Computed values

a mean-field microkinetic model on RPBE//rev-vdW-DF2 (worse than guessing on published processes) gives thermal ALD of Co on Co(0001) from Co(tmeda)Cl2, then Si2H6 (doses: 10 Pa for 2 s then 100 Pa for 10 s, with 5 s purges, tmeda: tetramethylethylenediamine) (remark: this model missed its lab check; the model has no sink for the precursor's carbon, so any that stays limits growth; some by-products' volatility is assumed; saturation is unsure, as dense layers rebuild the surface; self-limited growth, with solid C favoured) a net Co growth per cycle at 400 °C of 2.8 atoms/nm². a mean-field microkinetic model on optB88-vdW//rev-vdW-DF2 (worse than guessing on published processes) gives thermal ALD of CoSi2 on Si-terminated CoSi2(111) using CoH(PF3)4 and then SiH2Cl2 (doses: 10 Pa for 2 s then 100 Pa for 10 s, with 5 s purges) (remark: this model missed its lab check; growth from the precursor alone may be false; some by-products' volatility is assumed; unlimited, CVD-like growth from an endless supply of gas) a net Co growth per cycle at 300 °C of 0.27 atoms/nm² and a net Si growth per cycle at 300 °C of 0.54 atoms/nm².